Within r2SCAN on r2SCAN+rVV10 geometries, the adsorbed product of the step O-H* + AlMe2(OiPr) → O-AlMe(OiPr)* + CH4 on hydroxyl-covered m-HfO2(-111) with terminal OH at 2.3/nm², bridging OH at 2.3/nm² and H2O at 2.3/nm² (surface coverage 0.76 nm⁻²) (remark: the product may have lower forms) is found to have a vacuum-level shift upon adsorption (vs. the adsorbate-free surface) of -0.15 eV.
In adsorbed on free-standing monolayer 1T-ZrS2 was studied in r2SCAN+rVV10, where its stable charge state at midgap Fermi level equals 1 e.
Si3Ge (space group P-4m2) in which N replaces 1.56% of the Ge atoms (1.9×10²⁰ cm⁻³) (ordered alloy, periodic array of neutral dopants, at the undoped r2SCAN lattice, site symmetry m) was studied in r²SCAN (remark: not checked against measurements; another form is close in energy, and other methods may prefer it), where its mean N nearest-neighbour bond length equals 2.169 Å, its d_min(N–NN) equals 1.842 Å, its maximum nearest-neighbour distance of N equals 3.146 Å, its shift of N away from its nominal lattice site equals 0.60 Å, its magnetic moment per impurity atom equals 1 μ_B and its mean nearest-neighbour distance at the substitution site in the pristine host equals 2.396 Å.
Within ωB97M-V/SMD//B3LYP-D4, the seventh transition state in the aqueous cleavage of the Si-N bond of SiF2-NH in the ring SiF2NH(SiH2NH)2 (a cluster model of silicon nitride) by water (helped by H3PO4) (3 further explicit waters, etchant at 1 mol/L, associative path; at this point: Si-N breaks) is found to have a Si–N(leaving group) Wiberg bond index of 0.23, an IAO net charge q(Si) of the central atom of 1.95 e and an IAO charge q(N) of the leaving atom of -0.98 e.
Within rev-vdW-DF2, adsorbed SiH3SiH2SiH2 on the Si-terminated (111) surface of C54-phase TiSi2 at a C6H6 precoverage of 1.7 nm⁻² (simulation cell of 1.82 nm² in the surface plane) (remark: this method missed its lab check on clean surfaces; an adsorbed state may be short-lived) is found to have a formation energy with SiH4(g) and H2(g) as reference states of -0.98 eV.
Br migration by the interstitial mechanism in Ru2Al3 in I4/mmm (at the highest saddle for diffusion in three dimensions, Br next to 4 Al and 2 Ru) was studied in r²SCAN, where its Br Bader charge equals -0.97 e and its QTAIM atomic basin volume of Br equals 17.0 Å3.
Within LDA on r2SCAN+rVV10 geometries, an unsupported (0001) nanosheet of 7 cation layers taken from the wurtzite polymorph of GaN (P6_3mc) (2×2 cell of 35 Å², terminated by 3 OH⁻ (positive face) and 3 H⁺ (negative face), with 1 Ga replaced by Sc in the surface cation layer at the positive face) (remark: not checked against measurements; sensitive to the arrangement of H) is found to have a dopant-induced shift in the vacuum-level step ΔE_vac (P+ surface minus P− surface) of 0.17 eV.
Within a mean-field microkinetic model on optB88-vdW//rev-vdW-DF2 (worse than guessing on published processes), thermal ALD of Mo on Mo(111) from MoH2Cp2, then H2O (doses: 10 Pa for 2 s then 100 Pa for 10 s, with 5 s purges) (remark: this model missed its lab check; the precursor already loosens a ligand as it lands; the model has no sink for the precursor's carbon, so any that stays limits growth; saturation is unsure, as dense layers rebuild the surface; self-limited growth, with solid MoO2 favoured) is found to have a net growth per cycle of molybdenum at a deposition temperature of 200 °C of 0.93 atoms/nm² and a net growth per cycle of molybdenum at a deposition temperature of 300 °C of 2.5 atoms/nm².
Within rev-vdW-DF2//r2SCAN+rVV10, the reaction WCl5 → WCl4* + Cl* (dissociative adsorption) on clean Cu(100) (1.01 nm² slab cell) (remark: r2SCAN+rVV10 missed its lab check on barriers) is found to have a forward reaction barrier from the adsorbed state of 0.24 eV, a transition-state energy relative to the separated reactants of -2.22 eV and a reverse barrier height E_b,rev of 0.20 eV.
Within RPBE, diffusive transport of aluminum along the Ir(111)/TiN(111) coincidence interface (TiN terminated by N) (16:13 heterointerface supercell, azimuthal angle 13.9°, misfit strain of 0.8% and 0.8% accommodated in TiN) (remark: the same calculation in r2SCAN missed its lab check; an idealized interface) is found to have a migration energy of the Al–vacancy pair on Ir sites along [-101] of 2.27 eV, a migration energy of the Al–vacancy pair on Ir sites along [1-21] of 2.27 eV, an Al interstitial(cy) migration barrier along [-101] of 1.35 eV and an Al interstitial(cy) migration barrier along [1-21] of 1.35 eV.
Within PBEsol on r2SCAN geometries, vacancy-mediated migration of Rh in ditungsten carbide in P-31m (substitutional on the W site, paired with V_W) (remark: not checked against measurements) is found to have an E_b(solute–vacancy), with E_b > 0 for attraction of 0.39 eV.
Within GGA-PBEsol, the band of the antisymmetric C-H stretch of CH3 bonded to Si (6 modes per cell) at the reacting site before the step SiMe3* → SiMe2* + Me* (earlier: SiMe3(NMe2) dissociates at its bond to NMe2) on clean Al(111) (lateral cell size 1.1 nm²) (remark: not checked against measurements) is found to have an I_IR per cell (E ⊥ surface) of 15 km/mol.
As on Ga's site next to Ga on As's site in zinc-blende GaAs in F-43m (charge 0, atom: As with 4 Ga at 2.44 to 2.49 Å, 3.9 Å from the defect) was studied in r2SCAN ΔSCF (remark: such values missed their lab check; one k-point can split like atoms by about 0.3 eV), where its As 3d core-electron binding energy shift (ΔCEBE) relative to the pristine lattice equals -0.18 eV, its As 3d initial-state CLS vs. defect-free bulk equals -0.16 eV and its final-state contribution to the As 3d core-level shift relative to the perfect crystal equals -0.02 eV.
Ni(dmap)2 adsorbed on Al/Ni-terminated NiAl(110) precovered with 11.0 H per nm² (1.64 nm² cell, dmap: 1-dimethylamino-2-propoxide) was studied in optB88-vdW//rev-vdW-DF2 (remark: the same calculation in rev-vdW-DF2 missed its lab check on clean surfaces), where its adsorption energy (negative values indicate binding) equals -2.32 eV and its ΔE_ads relative to the clean surface (positive = weaker adsorption) equals 0.02 eV.
Cd substituting for Sn (Cd_Sn) in rutile tin dioxide in P42/mnm (overall spin moment 3 μB when the defect charge is +1, 2 μB when it is 0, metastable arrangement when it is 0) was studied in HSE06 (remark: such energies were too low in their lab check), where its vertical emission energy for radiative capture of an electron by the defect in charge state +1 equals 1.67 eV and its Franck-Condon photoionization energy for hole release from charge +1 equals 1.19 eV.
Within r²SCAN, an O atom (bonded to 4 Zn; 3.74 Å from the defect) at an O vacancy with one H 2.1 Å away (charge -1; as H on metal; the missing O was bonded to 2 In and 2 Zn; the metals nearest to the vacant site are Zn at 1.7 Å, In at 2.0 Å, Zn at 2.3 Å, In at 2.6 Å and Zn at 2.6 Å) in amorphous indium-zinc oxide (1:3 In:Zn) (remark: not checked against measurements; a learned potential made the glass; it may ionize in a larger cell; metals trap two of the electrons, and in HSE06 such forms are almost never as stable as charge +1; without the cell's charged background, about 0.2 eV higher per unit of positive charge; with the core hole its sign may differ) is found to have an initial-state O 1s core-level shift (CLS) from the mean O binding energy in the defect-free film of -0.20 eV and a change in the atom's initial-state O 1s binding energy on introducing the defect of 0.02 eV.
Within r²SCAN, the Ga self-interstitial (Ga_i) in 3C-gallium phosphide (total magnetic moment 1 μB for q = 0 and 0 μB for q = -1) (remark: one charge is never the lowest (negative U); other motions may carry the capture; the carrier moves to other atoms on the way, and a lower barrier may exist; such barriers missed their lab check, and real ones can be far lower) is found to have a Marcus barrier for valence-band hole capture by the -1 charge state of 1.26 eV.
the first intermediate of the wet-etch step in which aqueous OH⁻ breaks the Si-Si bond of SiF3-SiH(SiH3)2 (cluster model of silicon) (3 further explicit waters, etchant at 1 mol/L, associative path; at this point: adduct) was studied in B3LYP-D4/C-PCM, where its length of the Si–Si bond to the leaving group equals 2.349 Å, its new Si–O bond length equals 1.673 Å and its angle subtended at the central atom by the added group and the leaving group equals 122 °.
Within GGA-PBEsol, Zr at the Mo(110)/β-Si3N4(0001) coincidence interface (solute coverage 1 atom per 1.05 nm², 15:2 coincidence cell, 19.5° rotation, Si3N4 strained 3.6% and 1.5%) (remark: the same calculation in r2SCAN missed its lab check; an idealized interface, with no sites tried inside the Si3N4; the fracture surfaces are metastable; the parted face has a broken bond, near which the guest sits; includes a transfer of charge that parted faces wouldn't have) is found to have a Rice-Wang change in cleavage work per impurity atom (negative when embrittling), impurity left on the Si3N4 side of the cleaved interface of -1.72 eV.
Within PBEsol on rescaled r2SCAN geometries, an added oxygen atom in amorphous Ir45Ta55 (mean of cells, lowest-energy site at occupancy 0.5, equilibrated with ideal spin-triplet O2 gas) (remark: not checked against measurements; the glass itself settled at a site, which makes this unsure; a most stable site has a host atom moved to another place, and a lower one may have been missed; a site's energy may be too low, if the glass itself settled; a learned potential made the glass) is found to have a base-10 logarithm of the gas pressure in bar at 25 °C of -111.6, a base-10 logarithm of the gas pressure in bar at 100 °C of -87.2 and a base-10 logarithm of the gas pressure in bar at 400 °C of -44.2.
Within ωB97M-V//ωB97X-D3(BJ), the gas-phase dissociation Zr(tBu)(OMe)3 → Zr(tBu)(OMe)2 + OCH3 (remark: not checked against measurements) is found to have a bond dissociation energy (BDE) at 0 K of 5.05 eV.
the reaction Hf(MeCp)(NH3)* → Hf(MeCp)(NH2)* + H* on Hf/N-terminated HfN(100) was studied in RPBE//rev-vdW-DF2 (remark: this method puts whole depositions too far uphill), where its reaction energy with each species adsorbed separately equals -1.93 eV.
Within r²SCAN, an extra Rb atom in porous organosilicate glass (SiCOH) with two methyl groups to three Si (charge 0, mean over cells' lowest sites) (remark: this method missed its lab check; the glass is a bond-switching model; charge or spin leaves the guest in some cells) is found to have a NN distance around Rb of 2.98 Å.
lithium niobate in R3c (LiNbO3 structure, (11-20) biaxial tension, equal in-plane strains, zero out-of-plane normal stress) was studied in RPBE, where its average biaxial true stress at 0.8% equibiaxial strain equals 1.46 GPa, its average biaxial true stress at 2% equibiaxial strain equals 3.44 GPa, its average biaxial true stress at 4% equibiaxial strain equals 5.88 GPa and its average biaxial true stress at 6% equibiaxial strain equals 6.94 GPa.